1. a single Ir adatom on Cu(111): GGA-PBEsol (remark: the same calculation in r2SCAN+rVV10 missed its lab check on barriers) hopping diffusion barrier E_hop along the lowest-barrier direction 0.091 eV
2. single tungsten adatom on Ru(0001) whose surface layer is a quarter Ta: GGA-PBEsol (remark: not checked against measurements; the added element's arrangement is assumed) hopping diffusion barrier E_hop along the lowest-barrier direction 1.700 eV
3. single Mo adatom on Mo(110) under 3% biaxial compressive strain: GGA-PBEsol (remark: not checked against measurements) hopping diffusion barrier E_hop along the lowest-barrier direction 0.595 eV
4. single copper adatom on W(110) whose surface layer is a quarter In: RPBE (remark: not checked against measurements; the added element's arrangement is assumed) hopping diffusion barrier E_hop along the lowest-barrier direction 0.687 eV
5. single iridium adatom on iridium (111) with indium on a quarter of the top-layer lattice sites: r2SCAN+rVV10 (remark: not checked against measurements; the added element's arrangement is assumed) hopping diffusion barrier E_hop along the lowest-barrier direction 0.995 eV, surface exchange barrier 1.184 eV